Simulation summary

Compound	Symmetry	Case	Method	Remark	Result
TiSi2	Fddd	Co on Si's site, with a the shortest axis and c the longest	RPBE	it's magnetic in only some functionals	local magnetic moment of the Co defect atom, positive when parallel to the cell's total moment 1.18 μB
GaSb	F-43m	Si on Sb's site at the antiphase boundary on (110), charge -1, relative to its site in the bulk	PBEsol on rescaled r2SCAN geometries (VASP)	not checked against measurements	site energy at 1.2 Å from the fault center with 3 Ga and 1 Sb neighbors -0.111 eV; site energy ΔE for 4-fold Ga coordination, 3.2 Å from the central plane of the planar defect 0.020 eV
reaction Ru(PhEt)* + O* → Ru* + cyclo[C(CH2CH3)(O)CHCHCHCHCH]* on Ru(0001)	-	PhEt: ethylbenzene	optB88-vdW//rev-vdW-DF2	this method puts whole depositions too far uphill	reaction energy E_rxn, non-interacting separate adsorbates 1.14 eV
gas-phase dissociation acnac → CH3CCHC(O)CH3 + NMe	-	parent molecule: the neutral radical of the 4-methylamino-3-penten-2-onato ligand	PBE0-D3(BJ)//ωB97X-D3(BJ)	not checked against measurements	bond dissociation energy at 0 K 4.01 eV
polar orthorhombic (Pca21) Hf0.5Zr0.5O2 with In on 18.8% of the cation sites and compensating vacancies on 4.69% of the O sites	-	stress-free, one quasi-random Hf13Zr13In6O61 cell, single domain, axis 1 the long one and 3 along the polarization as counted from fluorite	HSE	not checked against measurements; the polar phase is strongly distorted; a more distorted form of the stress-free polar phase is lower	d33 -0.3 pm/V; d31 -1.5 pm/V; d32 -1.9 pm/V; d15 -1.5 pm/V; d24 5.4 pm/V; substrate-clamped piezoelectric response d33,f along c -1.43 pm/V
free-standing TiO2(110) thin film (rutile, P42/mnm, 4 cation layers)	-	in-plane lattice relaxed, with areas as cut, bare	r2SCAN+rVV10	not checked against measurements	lower principal in-plane strain from the bulk's lattice (positive if tensile) -0.79 %; higher principal in-plane strain from the bulk's lattice (positive if tensile) -0.33 %; energy gained by relaxing the in-plane lattice 3.9 meV per cation
the aqueous equilibrium [Mn(NH3)4(H2O)2]²⁺ + NH3 ⇌ [Mn(NH3)5(H2O)]²⁺ + H2O	-	-	ωB97M-V/SMD//B3LYP-D4 with no outer waters	this method missed its lab check; the method's mean absolute error on like measurements is 8.1 log units	base-10 logarithm of the binding constant K at 25 °C 2.4; ΔG° of reaction at 25 °C -13.4 kJ mol⁻¹
reaction TaCp(CO)4(g) + 3/2 [AlI3]2(g) + 5 H2(g) → Al3Ta(s) + CpH(g) + 4 CO(g) + 9 HI(g)	-	-	ωB97M(2) with measured sublimation enthalpies and rev-vdW-DF2's formation energy of the solid	the same calculation in ωB97M-V missed its lab check	ΔH_rxn(298 K) 11.97 eV
B at the coincidence interface of Mo(110) with N-terminated TiN(111)	-	one solute atom per 0.98 nm², matched at 14:13 surface cells, rotated by 0.8°, TiN strained by 0.2% and -2.7%	RPBE	the same calculation in r2SCAN missed its lab check; an idealized interface, with no sites tried inside the TiN; the fracture surfaces are metastable	Rice-Wang change in cleavage work per impurity atom (negative when embrittling), impurity left on the TiN side of the cleaved interface -2.28 eV
the aqueous cleavage of the Si-N bond of Si(NH2)2-NH in the ring Si(NH2)2NH(SiH2NH)2 (a cluster model of silicon nitride) by OH⁻	-	3 further explicit waters, etchant at 1 mol/L, associative path	ωB97M-V/SMD//B3LYP-D4	this method missed its lab check; in ωB97M-V/SMD it lies below a neighboring minimum, so is no barrier from that side	relative Gibbs energy of the third transition state (hydrogen transfer, 25 °C, separated reactants = 0) 62.3 kJ mol⁻¹
V_O near the m-HfO2(001)/a-SiO2 interface	-	1.7 Å into the monoclinic HfO2 from interface 2, at a site bonded to 3 Hf	TASK	one site in one model; not converged with the cell's size; the same calculation in HSE06 missed its lab check	CTL (+2/+1) relative to the m-HfO2 VBM 3.57 eV
bare Cu(111) versus amorphous SiO2 with 4.1 OH per nm²	-	initial uptake of (cyclopentadienyl)tris(dimethylamido)hafnium after the inhibitor trimethoxy(phenyl)silane (100 Pa; a full layer wherever it stays), precursor at 10 Pa	transition-state theory on r2SCAN+rVV10 (no better than guessing on published processes)	this method missed its lab check on sticking probabilities; first steps on ideal surfaces, not a film's selectivity; one patch of a glass that a learned potential made; the slab has a lower form; this approach missed its lab check on selectivity; uptake on Cu(111) may be too high	log10 of the ratio of the uptake rate on Cu(111) to that on SiO2 at 150 °C 0.0; log10 of the ratio of the uptake rate on Cu(111) to that on SiO2 at 250 °C -0.1; log10 of the ratio of the uptake rate on Cu(111) to that on SiO2 at 350 °C -0.8
amorphous Ga-Zn oxide (Ga:Zn = 5:1)	-	O atom (bonded to 4 Ga; to 3 Ga without the defect; 2.88 Å from the defect) at an O vacancy holding one H (charge -1; as H on metal; the missing O was bonded to 3 Ga; nearest metals Ga at 1.3 Å, Ga at 2.0 Å, Ga at 2.4 Å, Ga at 3.0 Å and Ga at 3.5 Å)	r²SCAN	not checked against measurements; a learned potential made the glass; metals trap two of the electrons, and in HSE06 such forms are almost never as stable as charge +1; without the cell's charged background, about 0.2 eV higher per unit of positive charge; with the core hole its sign may differ	O 1s XPS binding energy shift (initial-state approximation) referenced to the mean of all O sites in the defect-free film -0.51 eV; initial-state O 1s core-level binding energy shift relative to the same atom in the defect-free structure -0.08 eV
perovskite SrTiO3:Ta,N (1 Ta_Ti + 1 N_O per 4 f.u.)	-	lowest arrangement found, stress-free, space group P4	r2SCAN+rVV10	not checked against measurements	normalised weight w_O at the valence band edge 0.51; normalised weight w_N at the valence band edge 0.38; normalized projection of the CBM onto Ti atoms 0.81; normalized projection of the CBM onto Ta atoms 0.13
wurtzite AlN	-	Si atom occupying an Al lattice site (Si_Al), charge +1	r²SCAN	-	Si displacement from the ideal lattice site 0.01 Å
N2H4 on NH-precovered Mo(110) (12.5 NH/nm²)	-	1.12 nm² cell	rev-vdW-DF2	this method missed its lab check on clean surfaces	surface binding energy of the adsorbate, Eb (negative if bound) -0.73 eV; ΔE_ads relative to the clean surface (positive = weaker adsorption) 1.00 eV